DFT results

Within r²SCAN, a (110)-oriented SrV3O8 surface (C2/m, No. 12) (14.0 Å film) is found to have an E_vac − E_VBM of 5.19 eV.

a (010)-oriented orthorhombic zinc germanium nitride surface (Pna21, No. 33) (16.0 Å film) was studied in LAK, where its E_vac − E_VBM equals 6.24 eV.

Tellurium-site antimony in a sheet of Li2TeI6 (1 in 7) was studied in GGA-PBEsol, where its E_vac − E_VBM equals 6.08 eV.

Within HSE, a (100)-oriented InAl4P2As3 surface (Imm2, No. 44) (8.0 Å film) is found to have an E_vac − E_VBM of 5.61 eV.